With HSE06, we obtain for Bi substituting for Sn (next to 2 Ag, 6 Cu and 4 Ni) in Ni4AgCu4Sn3 (Cm) (1 in 9) a density of states N(E) averaged over approximately E_F ± 0.4 eV of 0.320 states/eV per atom.
With HSE06, we obtain for HfTiPd₂Ge₄ (P4mm, tetragonal) a density of states N(E) averaged over approximately E_F ± 0.4 eV of 0.437 states/eV per atom.
Calculations on a neutral Pd_Zn center in NbPd₅Zn (P4/mmm, tetragonal) (28-atom cell) with HSE06 yield a density of states N(E) averaged over approximately E_F ± 0.4 eV of 0.308 states/eV per atom.
With PBEsol, we obtain for MgTi4S8 (R-3m) a density of states N(E) averaged over approximately E_F ± 0.4 eV of 0.457 states/eV per atom.
With PBEsol, we obtain for Ba₂SrAlO (P4/mmm, tetragonal) a density of states N(E) averaged over approximately E_F ± 0.4 eV of 0.683 states/eV per atom, a G_H of 22.11 GPa, a Young's modulus E in the Hill approximation of 55.60 GPa, an elastic stiffness constant C11 of 64.25 GPa, an elastic stiffness constant C12 of 16.77 GPa and an elastic stiffness constant C13 of 29.24 GPa.
Calculations on PdNb₂Se₃S₃ (Cm, monoclinic) with r2SCAN+D3(BJ) yield a density of states N(E) averaged over approximately E_F ± 0.4 eV of 0.165 states/eV per atom and a mixing energy relative to PdNb₂S₆ and PdNb₂Se₆ in the C2/m structure of -1.921 meV/atom.
With r2SCAN, we obtain for a neutral V_N center (site 6 of 6) in Zr₂Ti₃NbN₆ (Pmm2, orthorhombic) (48-atom cell) a density of states N(E) averaged over approximately E_F ± 0.4 eV of 0.415 states/eV per atom.
With r2SCAN+SOC, we obtain for a neutral Yᵢ center in Y₈Ge₃PS₄ (R3̄m, rhombohedral) (32-atom cell) a density of states N(E) averaged over approximately E_F ± 0.4 eV of 0.236 states/eV per atom.
With vdW-DF-cx, we obtain for Si substituting for Ge (site 1 of 3) in Sr2Ir3CuGe4 (C222) (1 in 12) a density of states N(E) averaged over approximately E_F ± 0.4 eV of 0.569 states/eV per atom.
With HSE06, we obtain for Sc substituting for Au in L12 AuCu3 (Pm-3m) (1 in 8) a density of states N(E) averaged over approximately E_F ± 0.4 eV of 0.246 states/eV per atom.
With rev-vdW-DF2, we obtain for a Tl_Al center (13-fold site) in MnNi₂Al₃ (P4/mmm, tetragonal) (1 in 12) a density of states N(E) averaged over approximately E_F ± 0.4 eV of 0.494 states/eV per atom, a spin polarisation in the vicinity of the Fermi level of -5.55 %, a net spin magnetization integrated over the cell of 9.617 μB and a largest local spin magnetic moment μ_spin of 2.480 μB.
With r2SCAN+SOC, we obtain for a Cd_Ca center in Ca₂YAu₂AgIn₃ (Cm, monoclinic) (1 in 6) a density of states N(E) averaged over approximately E_F ± 0.4 eV of 0.436 states/eV per atom.
Calculations on Hf₄FeNiAs₂ (Pm, monoclinic) with BEEF-vdW yield a density of states N(E) averaged over approximately E_F ± 0.4 eV of 0.712 states/eV per atom.
Calculations on D019 WIr₃ (P6₃/mmc, hexagonal) with r2SCAN yield a density of states N(E) averaged over approximately E_F ± 0.4 eV of 0.535 states/eV per atom.
Calculations on CrMn₂Ni₅ (I4/mmm, tetragonal) with PBEsol (remark: doubtful) yield a density of states N(E) averaged over approximately E_F ± 0.4 eV of 1.011 states/eV per atom, a spin polarisation in the vicinity of the Fermi level of 4.60 %, a G_H of 106.9 GPa, a Young's modulus E in the Hill approximation of 271.8 GPa, an elastic stiffness constant C11 of 375.4 GPa and an elastic stiffness constant C12 of 58.99 GPa.
Calculations on a N_Ge center in ordered Ge₀.₁₂₅Si₀.₈₇₅ (R3̄m, rhombohedral) (under +0.8% of biaxial strain in the (0001) plane ({111} on the underlying cubic axes), 1 in 4) with revTPSS yield a density of states N(E) averaged over approximately E_F ± 0.4 eV of 0.434 states/eV per atom.
Calculations on TiHf₂TaSe₈ (P2/m, monoclinic) with r2SCAN+D3(BJ) yield a density of states N(E) averaged over approximately E_F ± 0.4 eV of 0.339 states/eV per atom.
Calculations on a neutral S vacancy (site 1 of 5) in Hf2Zr2TaS10 (P-3m1) (45-atom cell) with rVV10 yield a density of states N(E) averaged over approximately E_F ± 0.4 eV of 0.358 states/eV per atom.
Calculations on a neutral N vacancy in TiNbAlN (P-6m2) (32-atom cell) with r2SCAN+SOC yield a density of states N(E) averaged over approximately E_F ± 0.4 eV of 0.455 states/eV per atom.
With PBEsol, we obtain for an As_S center in Cu₃SbS₄ (P4̄3m, cubic) (12.5% As) a density of states N(E) averaged over approximately E_F ± 0.4 eV of 0.409 states/eV per atom.
Calculations on an Au_Al center (site 1 of 2) in Al₄Zr₂C₅ (R3̄m, rhombohedral) (1 in 12) with r2SCAN yield a density of states N(E) averaged over approximately E_F ± 0.4 eV of 0.187 states/eV per atom.
Calculations on Y₄SnBi₂ (I4̄2d, tetragonal) with r2SCAN+SOC yield a density of states N(E) averaged over approximately E_F ± 0.4 eV of 0.871 states/eV per atom.
Calculations on CsCl-type RuSi (Pm-3m) with r2SCAN yield a density of states N(E) averaged over approximately E_F ± 0.4 eV of 0.131 states/eV per atom.
Calculations on W₃SiO₈ (C222, orthorhombic) with WC yield a density of states N(E) averaged over approximately E_F ± 0.4 eV of 0.309 states/eV per atom.